1. 2H-MoS2 (P63/mmc) containing 2.3×10²¹ cm⁻³ substitutional Re_Mo defects (12.5% of Mo sites), bulk layered host at its undoped r2SCAN+rVV10 lattice constants, regularly spaced neutral dopants, without spin-orbit effects: LAK on r2SCAN+rVV10 geometries (remark: not checked against measurements) doping-induced shift of the lowest majority-spin CBM sublevel -0.233 eV, spectral weight of the lowest-energy component of the split conduction band edge E_c for majority-spin electrons 42 %, ΔE on doping (2nd-lowest sublevel of the split CB edge, majority spin) -0.083 eV, spectral weight of the second-lowest level into which the conduction band edge splits (majority spin) 49 %